DFT results

MnFeCo3PtNi2 [P2/m] / PBEsol+SOC / magnetic moment: 1.45 Bohr magnetons per atom
ScMnGe [No. 62] / HSE06 (remark: not the ground state) / magnetic moment: 1.31 Bohr magnetons per atom